Calculated properties

Task: estimate the DFT-r2SCAN result for the (111) surface of α-AuTi.
Answer: surface energy γ 1.73 J/m^2

Q: What does r2SCAN+rVV10 give for the (01-12) surface of rhombohedral PtICl (space group R-3m, rhombohedral)?
A: The surface energy γ is 0.15 J/m^2.

Task: estimate the r2SCAN+rVV10 result for the (40-1) surface of monoclinic CaGeI<sub>4</sub> (space group C2/m, monoclinic).
Answer: surface energy γ 0.20 J/m^2

Q: What does DFT-PBEsol give for the (210) surface of CsCl-type ruthenium monosilicide?
A: The surface energy γ is 2.28 J/m^2.

Task: estimate the DFT-PBEsol result for the (101) surface of tetragonal PtLaGe (space group I4<sub>1</sub>md, tetragonal).
Answer: surface energy γ 1.26 J/m^2

Q: What does DFT (LDA) give for the (13-1) surface of monoclinic TiGeSi (space group C2/c, monoclinic)?
A: The surface energy γ is 1.86 J/m^2.

Task: estimate the r2SCAN+rVV10 result for the (213) surface of tetragonal Ag<sub>3</sub>GeTe<sub>4</sub> (space group I-42m, tetragonal).
Answer: surface energy γ 0.47 J/m^2

Task: estimate the DFT-r2SCAN result for the (11-1) surface of monoclinic SnNiCu<sub>2</sub>O<sub>4</sub> (space group P2/m, monoclinic).
Answer: surface energy γ 0.85 J/m^2

Task: estimate the DFT-r2SCAN result for the (101) surface of monoclinic Nb<sub>2</sub>Zr<sub>2</sub>C<sub>3</sub> (space group C2/m, monoclinic).
Answer: surface energy γ 2.14 J/m^2

Q: What does DFT-PBEsol give for the (100) surface of B1 niobium monocarbide?
A: The surface energy γ is 1.70 J/m^2.
Experiment gives NbC (Fm-3m) a mean surface energy of 2.35 J/m².

Q: What does r2SCAN+rVV10 give for the (0001) surface of hexagonal BeK<sub>6</sub>O<sub>4</sub> (space group P6<sub>3</sub>mc, hexagonal) (remark: perhaps lowered by a distortion)?
A: The surface energy γ is 0.32 J/m^2.

Q: What does r2SCAN+U+rVV10 give for the (101) surface of double perovskite strontium nickel tungstate (space group I4/m, tetragonal)?
A: The surface energy γ is 1.44 J/m^2.

Task: estimate the r2SCAN+rVV10 result for the (0001) surface of rhombohedral Sn<sub>2</sub>Rb<sub>2</sub>O<sub>3</sub> (space group R-3m, rhombohedral) (remark: may be polar).
Answer: surface energy γ 0.56 J/m^2

Q: What does DFT-r2SCAN give for the (20-1) surface of Zr2NiGe2 (space group C2/m) (no spin)?
A: The surface energy γ is 1.61 J/m^2.

Q: What does DFT-r2SCAN give for the (010) surface of TaNbMo (space group Fmm2)?
A: The surface energy γ is 2.56 J/m^2.

Q: What does r2SCAN+rVV10 give for the (012) surface of triclinic CNSOF<sub>5</sub> (space group P-1, triclinic)?
A: The surface energy γ is 0.11 J/m^2.

Q: What does DFT-r2SCAN give for the (211) surface of C15 Rh<sub>2</sub>Gd?
A: The surface energy γ is 1.91 J/m^2.

Task: estimate the DFT-r2SCAN result for the (110) surface of thortveitite-type indium disilicate.
Answer: surface energy γ 1.00 J/m^2

Task: estimate the r2SCAN+rVV10 result for the (10-10) surface of hexagonal Mn<sub>3</sub>TaHf<sub>2</sub> (space group P6<sub>3</sub>/mmc, hexagonal).
Answer: surface energy γ 2.38 J/m^2

Q: What does r2SCAN+rVV10 give for the (001) surface of monoclinic FeSn<sub>16</sub>B<sub>7</sub>F<sub>56</sub> (space group Cm, monoclinic)?
A: The surface energy γ is 0.18 J/m^2.

Task: estimate the r2SCAN+U result for the (110) surface of monoclinic manganese metasilicate (MnSiO<sub>3</sub>) (space group C2/c, monoclinic).
Answer: surface energy γ 0.84 J/m^2

Task: estimate the DFT-r2SCAN result for the (001) surface of Ga16SnGe7S8 (space group I-4).
Answer: surface energy γ 0.82 J/m^2

Task: estimate the DFT-r2SCAN result for BaNd₂CuO₅(201) (space group P4/mbm).
Answer: surface energy γ 1.23 J/m^2

Q: What does DFT-r2SCAN give for the (112) surface of tetragonal NiCaAs (space group I4<sub>1</sub>md, tetragonal) (spin polarization neglected)?
A: The surface energy γ is 1.00 J/m^2.